Simulation summary

Q: What does SevenNet-l3i5 (machine-learned potential) give for a 2D slab of MoTe2 (uniaxial strain of +1.5% in the sheet plane, transverse to the shortest primitive vector)?
A: The strain energy Es is 1.060 meV per atom and the in-plane uniaxial stress (+ tensile, − compressive) is 0.623 N/m.

Q: What does SevenNet-0+D3(BJ) (machine-learned potential) give for NaLaTi2O6 in Amm2 (+2.4% biaxial strain in the (010) plane, other dimensions held)?
A: The strain energy Es is 14.58 meV per atom and the ⟨σ∥⟩ (tension positive) is 7.577 GPa.

Task: estimate the SevenNet-0 (machine-learned potential) result for orthorhombic CdZnSSe in Pmm2 (+1.6% biaxial (001) strain at constant perpendicular cell length).
Answer: strain energy Es 4.253 meV per atom and ⟨σ∥⟩ (tension positive) 1.658 GPa

Q: What does SCAN give for cubic perovskite LaAlO3 (uniaxial [111] strain of -1.6%)?
A: The strain energy Es is 3.459 meV per atom and the tension-positive uniaxial stress is -6.625 GPa.

Task: estimate the PBE+D3(BJ) result for trigonal TiSn3Se8 in P-3m1 (uniaxial [1-100] strain of +1%).
Answer: strain energy Es 0.704 meV per atom and tension-positive uniaxial stress 0.928 GPa

Task: estimate the r²SCAN result for NbAl5 in P6322 (+1.6% uniaxial strain along [0001]).
Answer: strain energy Es 2.012 meV per atom and tension-positive uniaxial stress 2.621 GPa

Q: What does MEAM (force field) give for tetragonal MnFe2Ni9 in P4/mmm (-1.5% (110) biaxial strain)?
A: The strain energy Es is 5.468 meV per atom and the ⟨σ∥⟩ (tension positive) is -5.263 GPa.

Task: estimate the revPBE result for zinc-blende GaSb (+2.4% biaxial (110) strain at constant perpendicular cell length).
Answer: strain energy Es 9.535 meV per atom

Q: What does CHGNet 0.3.0 (machine-learned potential) give for a 2D slab of Mo2SeS3 (in-plane εxx = εyy = +0.8%)?
A: The strain energy Es is 1.894 meV per atom and the average in-plane stress σ2D (+ tensile, − compressive) is 1.185 N/m.

Task: estimate the vdW-DF-cx result for cubic KTaO3 in Pm-3m (+2% (001) biaxial strain).
Answer: strain energy Es 14.37 meV per atom and ⟨σ∥⟩ (tension positive) 8.860 GPa

Q: What does WC give for tetragonal PbSnTe2 in P4/mmm (uniaxial [001] strain of +0.8%)?
A: The strain energy Es is 0.715 meV per atom and the tension-positive uniaxial stress is 0.996 GPa.

Q: What does r²SCAN give for NbWSi4 in Amm2 (+2.4% biaxial strain in the (010) plane) (remark: doubtful)?
A: The strain energy Es is 16.58 meV per atom.